Calculated properties

With phonons alone in PBEsol, at 300 K, we obtain for ordered Hf₀.₈Zr₀.₂N (I4/m) a mean free path of electrons at 300 K of 6.2 nm. Calculations on the (102) surface of ScRu2Al (P4/mmm) with DFT (r2SCAN) yield a surface energy of 2.12 J/m2.